Relaxed structures from a DFT study of Si3H8 adsorbed on Si-terminated tetragonal WSi2(112) precovered with 4.0 N(CH3)2 per nm²

They can include metastable forms and reference structures, such as a clean host or a free molecule. Learned potentials proposed many of the starting structures, and made any amorphous part.

A slab (C10H38N5Si63W24), relaxed in rev-vdW-DF2 with the first 48 atoms held:
140
Lattice="12.8777 0 0 -3.2607 9.6582 0 0 0 30" pbc="T T F"
Si 3.079 3.092 6
Si 9.518 3.092 6
Si -0.154 6.311 6
Si 6.285 6.311 6
Si 3.051 9.531 6
Si 9.49 9.531 6
Si 5.51 2.3 6.67
Si 11.949 2.3 6.67
Si 2.276 5.519 6.67
Si 8.715 5.519 6.67
Si -0.957 8.739 6.67
Si 5.482 8.739 6.67
W 1.479 1.485 7.321
W 7.918 1.485 7.321
W 4.685 4.705 7.321
W 11.124 4.705 7.321
W 1.451 7.924 7.321
W 7.89 7.924 7.321
Si 3.887 0.671 7.973
Si 10.326 0.671 7.973
Si 0.654 3.89 7.973
Si 7.093 3.89 7.973
Si 3.86 7.109 7.973
Si 10.299 7.109 7.973
Si 3.085 3.098 8.643
Si 9.524 3.098 8.643
Si -0.148 6.317 8.643
Si 6.29 6.317 8.643
Si 3.057 9.537 8.643
Si 9.496 9.537 8.643
W 5.493 2.283 9.294
W 11.932 2.283 9.294
W 2.26 5.503 9.294
W 8.699 5.503 9.294
W -0.973 8.722 9.294
W 5.465 8.722 9.294
Si 1.462 1.468 9.946
Si 7.901 1.468 9.946
Si 4.668 4.688 9.946
Si 11.107 4.688 9.946
Si 1.435 7.907 9.946
Si 7.874 7.907 9.946
Si 3.893 0.676 10.616
Si 10.332 0.676 10.616
Si 0.66 3.896 10.616
Si 7.099 3.896 10.616
Si 3.866 7.115 10.616
Si 10.304 7.115 10.616
W 3.05 9.536 11.247
W 3.085 3.094 11.255
W 9.517 3.1 11.272
W -0.15 6.316 11.262
W 6.289 6.31 11.255
W 9.496 9.536 11.265
Si 5.514 2.302 11.869
Si 11.943 2.304 11.89
Si 2.283 5.51 11.879
Si 8.708 5.528 11.886
Si -0.965 8.739 11.879
Si 5.49 8.743 11.875
Si 1.461 1.459 12.771
Si 7.895 1.462 12.784
Si 4.646 4.686 12.781
Si 11.111 4.68 12.788
Si 1.428 7.9 12.759
Si 7.86 7.889 12.822
W 10.337 0.683 13.148
W 0.679 3.908 13.145
W 3.882 7.144 13.137
W 3.908 0.689 13.162
W 7.114 3.918 13.17
W 10.33 7.133 13.167
Si 3.012 9.496 13.838
Si 3.016 3.064 13.873
Si 9.524 3.051 13.878
Si -0.167 6.256 13.865
Si 6.237 6.282 13.863
Si 9.456 9.488 13.865
Si 5.515 2.362 14.335
Si -0.731 2.219 14.53
Si 8.855 5.512 14.515
Si 2.296 5.669 14.489
Si -0.81 8.705 14.511
Si 5.465 8.855 14.506
N 2.439 5.469 16.223
H 4.539 5.702 16.179
N -0.707 8.648 16.245
N 5.288 8.981 16.23
N 12.11 2.226 16.284
N 8.608 5.561 16.251
H 8.793 7.666 16.294
H 10.216 0.593 16.382
H 3.763 0.71 16.358
H 11.013 4.032 16.384
H 3.502 7.859 16.373
H 0.469 0.53 16.509
H 8.169 3.509 16.494
H 0.415 5.013 16.545
H -1.818 6.866 16.46
H 3.981 4.109 16.767
C 3.76 5.2 16.772
C 8.31 6.854 16.859
H 7.217 7.05 16.864
C 9.387 0.219 17
C 11.355 3.212 17.034
H 1.538 3.697 16.979
C 7.943 4.48 16.957
H 6.838 4.603 16.953
C 1.399 4.799 16.98
C 4.133 8.522 16.979
C 0.124 9.564 17.006
C -0.088 1.256 17.12
C -1.254 7.585 17.071
H 3.516 9.383 17.305
H 8.805 1.091 17.363
H 0.991 9.035 17.448
H 10.46 2.763 17.509
H -0.442 7.044 17.593
H 2.809 0.362 17.834
H 12.081 0.699 17.764
H 0.641 1.757 17.79
H 5.847 2.29 17.783
H -0.909 3.649 17.844
H 3.826 5.557 17.815
H -1.932 7.996 17.844
H 8.672 6.884 17.903
H 4.447 7.974 17.888
H 6.542 9.365 17.89
H 8.282 4.459 18.009
H 1.407 5.146 18.03
Si 5.714 1.983 19.246
H 5.564 0.501 19.397
H 2.579 2.675 19.364
H 8.879 2.141 19.812
Si 3.809 3.018 20.141
H 3.972 4.503 20.148
Si 7.622 2.658 20.434
H 7.7 4.149 20.492
H 3.624 2.561 21.552
H 7.532 2.139 21.832

A slab (C10H38N5Si63W24), relaxed in rev-vdW-DF2 with the first 48 atoms held:
140
Lattice="12.8777 0 0 -3.2607 9.6582 0 0 0 30" pbc="T T F"
Si 3.079 3.092 6
Si 9.518 3.092 6
Si -0.154 6.311 6
Si 6.285 6.311 6
Si 3.051 9.531 6
Si 9.49 9.531 6
Si 5.51 2.3 6.67
Si 11.949 2.3 6.67
Si 2.276 5.519 6.67
Si 8.715 5.519 6.67
Si -0.957 8.739 6.67
Si 5.482 8.739 6.67
W 1.479 1.485 7.321
W 7.918 1.485 7.321
W 4.685 4.705 7.321
W 11.124 4.705 7.321
W 1.451 7.924 7.321
W 7.89 7.924 7.321
Si 3.887 0.671 7.973
Si 10.326 0.671 7.973
Si 0.654 3.89 7.973
Si 7.093 3.89 7.973
Si 3.86 7.109 7.973
Si 10.299 7.109 7.973
Si 3.085 3.098 8.643
Si 9.524 3.098 8.643
Si -0.148 6.317 8.643
Si 6.29 6.317 8.643
Si 3.057 9.537 8.643
Si 9.496 9.537 8.643
W 5.493 2.283 9.294
W 11.932 2.283 9.294
W 2.26 5.503 9.294
W 8.699 5.503 9.294
W -0.973 8.722 9.294
W 5.465 8.722 9.294
Si 1.462 1.468 9.946
Si 7.901 1.468 9.946
Si 4.668 4.688 9.946
Si 11.107 4.688 9.946
Si 1.435 7.907 9.946
Si 7.874 7.907 9.946
Si 3.893 0.676 10.616
Si 10.332 0.676 10.616
Si 0.66 3.896 10.616
Si 7.099 3.896 10.616
Si 3.866 7.115 10.616
Si 10.304 7.115 10.616
W 3.05 9.536 11.246
W 3.085 3.094 11.255
W 9.517 3.1 11.271
W -0.149 6.316 11.261
W 6.289 6.31 11.256
W 9.496 9.536 11.265
Si 5.514 2.301 11.869
Si 11.943 2.303 11.891
Si 2.283 5.511 11.88
Si 8.707 5.529 11.886
Si -0.965 8.739 11.879
Si 5.492 8.741 11.877
Si 1.461 1.459 12.77
Si 7.894 1.462 12.781
Si 4.646 4.687 12.782
Si 11.111 4.679 12.784
Si 1.427 7.9 12.759
Si 7.858 7.888 12.825
W 10.336 0.683 13.15
W 0.68 3.909 13.147
W 3.882 7.144 13.137
W 3.908 0.689 13.163
W 7.114 3.918 13.168
W 10.331 7.133 13.165
Si 3.011 9.499 13.835
Si 9.524 3.049 13.876
Si 3.016 3.065 13.875
Si -0.168 6.255 13.863
Si 6.236 6.281 13.867
Si 9.457 9.485 13.864
Si 5.511 2.367 14.336
Si -0.725 2.212 14.532
Si 8.872 5.497 14.511
Si 2.296 5.672 14.491
Si -0.806 8.699 14.51
Si 5.446 8.873 14.511
N 2.432 5.479 16.226
N 8.634 5.531 16.248
H 4.516 5.83 16.226
N -0.707 8.635 16.244
N 5.262 9 16.237
N 12.113 2.213 16.285
H 8.789 7.637 16.308
H 10.241 0.54 16.403
H 3.721 0.725 16.365
H 11.013 4.017 16.388
H 3.426 7.958 16.372
H 0.459 0.507 16.507
H 8.214 3.472 16.464
H 0.428 4.933 16.529
H -1.8 6.841 16.451
H 4.037 4.199 16.778
C 3.756 5.275 16.794
C 7.975 4.435 16.937
H 6.87 4.548 16.924
C 8.313 6.815 16.863
H 7.216 6.997 16.861
C 9.408 0.178 17.023
C 11.36 3.198 17.037
H 1.605 3.668 16.976
C 1.416 4.763 16.974
C 4.085 8.592 16.98
C 0.104 9.566 17.009
C -0.079 1.246 17.12
C -1.239 7.561 17.064
H 3.505 9.482 17.303
H 8.865 1.059 17.424
H 0.984 9.055 17.448
H 10.468 2.747 17.516
H -0.418 7.024 17.578
H 5.819 2.316 17.696
H 2.779 0.344 17.84
H 12.094 0.703 17.782
H 0.667 1.745 17.772
H -0.902 3.639 17.844
H 3.779 5.618 17.845
H -1.916 7.959 17.843
H 8.664 6.842 17.911
H 4.369 8.031 17.89
H 6.556 9.278 17.889
H 8.309 4.399 17.991
H 1.4 5.112 18.023
H 3.83 2.409 19.078
Si 5.327 2.382 19.112
H 5.832 5.559 19.404
H 2.22 8.89 19.781
H 7.554 0.41 20.236
Si 6.083 4.32 20.201
Si 6.064 0.502 20.31
H 7.548 4.223 20.48
H 5.368 4.44 21.508
H 5.672 0.641 21.746

A slab (C10H38N5Si63W24), relaxed in rev-vdW-DF2 with the first 48 atoms held:
140
Lattice="12.8777 0 0 -3.2607 9.6582 0 0 0 30" pbc="T T F"
Si 3.079 3.092 6
Si 9.518 3.092 6
Si -0.154 6.311 6
Si 6.285 6.311 6
Si 3.051 9.531 6
Si 9.49 9.531 6
Si 5.51 2.3 6.67
Si 11.949 2.3 6.67
Si 2.276 5.519 6.67
Si 8.715 5.519 6.67
Si -0.957 8.739 6.67
Si 5.482 8.739 6.67
W 1.479 1.485 7.321
W 7.918 1.485 7.321
W 4.685 4.705 7.321
W 11.124 4.705 7.321
W 1.451 7.924 7.321
W 7.89 7.924 7.321
Si 3.887 0.671 7.973
Si 10.326 0.671 7.973
Si 0.654 3.89 7.973
Si 7.093 3.89 7.973
Si 3.86 7.109 7.973
Si 10.299 7.109 7.973
Si 3.085 3.098 8.643
Si 9.524 3.098 8.643
Si -0.148 6.317 8.643
Si 6.29 6.317 8.643
Si 3.057 9.537 8.643
Si 9.496 9.537 8.643
W 5.493 2.283 9.294
W 11.932 2.283 9.294
W 2.26 5.503 9.294
W 8.699 5.503 9.294
W -0.973 8.722 9.294
W 5.465 8.722 9.294
Si 1.462 1.468 9.946
Si 7.901 1.468 9.946
Si 4.668 4.688 9.946
Si 11.107 4.688 9.946
Si 1.435 7.907 9.946
Si 7.874 7.907 9.946
Si 3.893 0.676 10.616
Si 10.332 0.676 10.616
Si 0.66 3.896 10.616
Si 7.099 3.896 10.616
Si 3.866 7.115 10.616
Si 10.304 7.115 10.616
W 3.05 9.536 11.247
W 3.085 3.094 11.255
W 9.517 3.1 11.272
W -0.149 6.316 11.261
W 6.289 6.31 11.256
W 9.496 9.536 11.265
Si 5.514 2.302 11.869
Si 11.943 2.304 11.89
Si 2.283 5.511 11.879
Si 8.708 5.528 11.886
Si -0.965 8.739 11.879
Si 5.491 8.743 11.875
Si 1.461 1.459 12.77
Si 7.895 1.462 12.784
Si 4.646 4.686 12.782
Si 11.111 4.679 12.788
Si 1.427 7.9 12.76
Si 7.86 7.889 12.822
W 10.337 0.683 13.148
W 0.68 3.908 13.146
W 3.882 7.144 13.136
W 3.908 0.689 13.162
W 7.113 3.919 13.17
W 10.33 7.133 13.166
Si 3.012 9.496 13.836
Si 3.017 3.064 13.874
Si 9.524 3.051 13.879
Si -0.167 6.255 13.864
Si 6.237 6.282 13.863
Si 9.457 9.488 13.865
Si 5.518 2.36 14.336
Si -0.728 2.216 14.53
Si 8.856 5.511 14.515
Si 2.3 5.666 14.489
Si -0.808 8.703 14.511
Si 5.461 8.857 14.507
N 2.444 5.473 16.223
H 4.537 5.76 16.189
N -0.707 8.643 16.246
N 5.281 8.989 16.231
N 12.112 2.224 16.284
N 8.607 5.563 16.251
H 8.797 7.667 16.293
H 10.227 0.576 16.383
H 3.757 0.708 16.363
H 11.02 4.034 16.381
H 3.472 7.9 16.374
H 0.468 0.526 16.511
H 8.161 3.511 16.492
H 0.429 4.973 16.537
H -1.813 6.857 16.454
H 4.017 4.155 16.779
C 3.768 5.239 16.78
C 8.311 6.856 16.857
H 7.218 7.056 16.86
C 9.388 0.221 16.999
C 11.358 3.212 17.032
H 1.579 3.683 16.981
C 7.938 4.484 16.956
H 6.833 4.61 16.953
C 1.416 4.782 16.978
C 4.109 8.564 16.975
C 0.12 9.56 17.009
C -0.088 1.255 17.121
C -1.247 7.573 17.067
H 8.817 1.106 17.349
H 3.503 9.442 17.277
H 10.46 2.766 17.504
H 0.987 9.033 17.453
H -0.43 7.03 17.581
H 2.801 0.355 17.837
H 12.08 0.7 17.767
H 0.642 1.755 17.791
H 5.818 2.307 17.791
H -0.906 3.648 17.844
H 3.819 5.601 17.822
H -1.921 7.976 17.847
H 8.67 6.886 17.902
H 4.402 8.028 17.898
H 6.528 9.369 17.897
H 8.277 4.46 18.008
H 1.411 5.132 18.027
Si 5.691 1.999 19.254
H 5.538 0.518 19.405
H 2.558 2.695 19.389
H 8.858 2.137 19.814
Si 3.793 3.039 20.158
H 3.958 4.524 20.157
Si 7.606 2.669 20.433
H 7.696 4.159 20.482
H 3.615 2.589 21.571
H 7.513 2.16 21.835

A slab (C10H38N5Si63W24), relaxed in rev-vdW-DF2 with the first 48 atoms held:
140
Lattice="12.8777 0 0 -3.2607 9.6582 0 0 0 30" pbc="T T F"
Si 3.079 3.092 6
Si 9.518 3.092 6
Si -0.154 6.311 6
Si 6.285 6.311 6
Si 3.051 9.531 6
Si 9.49 9.531 6
Si 5.51 2.3 6.67
Si 11.949 2.3 6.67
Si 2.276 5.519 6.67
Si 8.715 5.519 6.67
Si -0.957 8.739 6.67
Si 5.482 8.739 6.67
W 1.479 1.485 7.321
W 7.918 1.485 7.321
W 4.685 4.705 7.321
W 11.124 4.705 7.321
W 1.451 7.924 7.321
W 7.89 7.924 7.321
Si 3.887 0.671 7.973
Si 10.326 0.671 7.973
Si 0.654 3.89 7.973
Si 7.093 3.89 7.973
Si 3.86 7.109 7.973
Si 10.299 7.109 7.973
Si 3.085 3.098 8.643
Si 9.524 3.098 8.643
Si -0.148 6.317 8.643
Si 6.29 6.317 8.643
Si 3.057 9.537 8.643
Si 9.496 9.537 8.643
W 5.493 2.283 9.294
W 11.932 2.283 9.294
W 2.26 5.503 9.294
W 8.699 5.503 9.294
W -0.973 8.722 9.294
W 5.465 8.722 9.294
Si 1.462 1.468 9.946
Si 7.901 1.468 9.946
Si 4.668 4.688 9.946
Si 11.107 4.688 9.946
Si 1.435 7.907 9.946
Si 7.874 7.907 9.946
Si 3.893 0.676 10.616
Si 10.332 0.676 10.616
Si 0.66 3.896 10.616
Si 7.099 3.896 10.616
Si 3.866 7.115 10.616
Si 10.304 7.115 10.616
W 3.051 9.536 11.248
W 3.085 3.095 11.255
W 9.516 3.1 11.272
W -0.149 6.316 11.263
W 6.288 6.31 11.256
W 9.496 9.536 11.265
Si 5.514 2.303 11.868
Si 11.943 2.305 11.89
Si 2.283 5.511 11.882
Si 8.707 5.528 11.886
Si -0.965 8.739 11.877
Si 5.491 8.742 11.876
Si 1.46 1.459 12.771
Si 7.894 1.462 12.781
Si 4.647 4.687 12.782
Si 11.111 4.68 12.787
Si 1.427 7.901 12.758
Si 7.857 7.888 12.825
W 10.336 0.684 13.147
W 0.679 3.908 13.146
W 3.882 7.144 13.14
W 3.908 0.69 13.159
W 7.114 3.918 13.169
W 10.329 7.133 13.165
Si 3.011 9.496 13.839
Si 3.017 3.066 13.873
Si 9.523 3.051 13.877
Si -0.167 6.258 13.867
Si 6.237 6.281 13.866
Si 9.454 9.488 13.863
Si 5.522 2.356 14.332
Si -0.733 2.219 14.53
Si 8.86 5.507 14.516
Si 2.296 5.67 14.496
Si -0.821 8.707 14.502
Si 5.459 8.868 14.506
N 2.434 5.463 16.232
H 4.535 5.699 16.209
N -0.727 8.679 16.236
N 5.291 8.996 16.23
H 3.63 0.814 16.311
N 12.103 2.226 16.283
N 8.622 5.556 16.253
H 8.804 7.661 16.292
H 10.23 0.592 16.38
H 11.011 4.035 16.378
H 3.506 7.873 16.385
H 0.446 0.519 16.513
H 8.195 3.502 16.504
H 0.41 5.002 16.549
H -1.779 6.867 16.484
H 3.973 4.09 16.75
C 3.752 5.18 16.782
C 8.322 6.849 16.858
H 7.229 7.044 16.863
C 9.428 0.186 17.013
C 11.349 3.215 17.03
H 1.534 3.676 16.951
C 7.962 4.474 16.964
H 6.857 4.591 16.958
C 1.395 4.778 16.976
C 4.174 8.491 17.001
C 0.066 9.648 16.971
C -0.094 1.261 17.122
C -1.224 7.606 17.08
H 0.981 9.181 17.385
H 3.578 9.33 17.416
H 8.865 1.034 17.452
H 10.452 2.769 17.503
H 5.606 1.899 17.613
H -0.387 7.092 17.59
H 2.745 0.409 17.815
H 12.078 0.72 17.784
H 0.65 1.761 17.776
H -0.915 3.653 17.84
H 3.809 5.505 17.837
H 8.683 6.881 17.903
H 4.528 7.88 17.853
H -1.901 8.002 17.862
H 6.621 9.28 17.852
H 8.299 4.454 18.017
H 1.406 5.104 18.033
H 1.99 7.523 18.954
Si 5.845 2.197 19.059
H 7.319 2.169 19.308
H 5.343 3.575 19.351
H 3.314 0.694 20.285
Si 2.301 8.101 20.296
Si 4.797 0.655 20.488
H 3.78 8.054 20.503
H 1.651 7.251 21.339
H 5.064 1.103 21.893
